First-principles data

tetragonal K5PdAuO2 (No. 123) by r2SCAN+rVV10 → occupation n_2p per O atom 5.2, O 2p-band center vs. VBM (occupied states) -2.12 eV